r2SCAN+rVV10 run on otherwise H-covered Si(001)-2×1, reaction In(CH3)3(g) → In(CH3)2* + CH3* (dissociative adsorption) at neighbouring atoms of two dimers in one row (bare Si and bare Si), 2.36 nm² cell finished: r(In-Si), bond formed, in the product geometry = 2.59 Å, r(C-Si), bond formed, in the product geometry = 1.89 Å